Computed values

compound	space group	system	functional	density of states within about 0.2 eV of the Fermi level [states/eV per atom]
ordered YGa0.2Al0.8(110) surface	P4/mmm, #123	10.1 Å thick layer	HSE12s	0.473
La3ZnN	R-3c	(11-20) surface, 3.5 Å film	r²SCAN+D3(BJ)	0.805
As2 S1 Sc6(010) surface	C2/m, #12	3.7 Å thick layer	BEEF-vdW	1.448
TaZn8	I4/mmm	(100) surface, 8.2 Å film	HSE06 hybrid DFT	0.358
NiAs-type NiPo(10-10) surface	-	10.8 Å thick layer	v2-sregTM	0.596
Pt3AuZn2	P4/mmm	(110) surface, 4.0 Å film	HSE06 hybrid DFT	0.308
Ba2 Mg3 Pt2(110) surface	C2/m, #12	4.0 Å thick layer	WC	0.603
Pd1 Sn1	-	(110) surface slab, thickness ~10 Å, Ge replacing the outermost Sn atoms	HISS	0.278